Calculated properties

[DFT-r2SCAN] Al1 Bi3 Ni12 [P4/mmm]: incompressibility = 167 GPa
[DFT-r2SCAN] PbGeTeO6 [P312]: incompressibility = 117 GPa
[rev-vdW-DF2] Ag1 Au1 S2 [C2/m]: incompressibility = 40 GPa
[DFT-PBEsol] O8 Sb1 Ti3 Zn2 [R-3m]: incompressibility = 148 GPa
[DFT-PBEsol] Cr3 Ga1 N1 [Cmcm] (remark: doubtful): incompressibility = 160 GPa
[SevenNet-l3i5 (machine-learned potential)] MgRhCuZn [Pmmm]: incompressibility = 119 GPa
[rVV10] ordered SrCd0.5Zn0.5OS [P3m1], at the lattice parameters of Ba2CdZnO2S2: incompressibility = 36 GPa
[PET-OMat-S (machine-learned potential)] Al1 C2 Si1 Ti4 [P-6m2]: incompressibility = 148 GPa
[PET-OMAD-S (machine-learned potential)] rock-salt indium(III) phosphide [Fm-3m]: incompressibility = 80 GPa; vs lab value: bulk modulus 130 GPa (NaCl, high-pressure phase, extrapolated to zero pressure, ADXD)
[PET-MAD-S 1.6 (machine-learned potential)] Cs2 S4 Sr1 Zn2 [C2/m]: incompressibility = 27 GPa
[DFT-HSE06] NaLuTe2 [P63/mmc]: incompressibility = 32 GPa
[EAM (force field)] Pt7 W1 [I4/mmm]: incompressibility = 242 GPa
[SevenNet-l3i5 (machine-learned potential)] Mn1 Na2 O8 P2 Sr1 [P-3m1]: incompressibility = 76 GPa
[DFT-PBEsol] Ba1 Gd2 Se3 [P-3m1], at the lattice parameters of BaLa2Se3: incompressibility = 40 GPa
[DFT-HSE06] Pb1 Pt6 Ta1 [P4/mmm]: incompressibility = 219 GPa
[PET-OMAD-S (machine-learned potential)] Mo4 Nb2 W1 [R3m]: incompressibility = 220 GPa